First-principles data

compound & space group & functional & remark & result \\
\hline
BaIn2Se4(112) slab & Fddd & r2SCAN & perhaps lowered by a distortion & surface energy 0.35 J/m² \\
MgAl3NOF12 & R3m & BSE on r²SCAN & - & linear dichroism of the O K edge 15.39 Mb; depth of the O K edge's first peak under the conduction band by the Bethe-Salpeter equation 8.5 eV \\
NO2F(013) slab & Aea2 & r²SCAN+rVV10 & - & surface energy 0.05 J/m² \\
ordered Sn0.5Ge0.5Te & Cc & r2SCAN & - & formation energy -0.13 eV per atom \\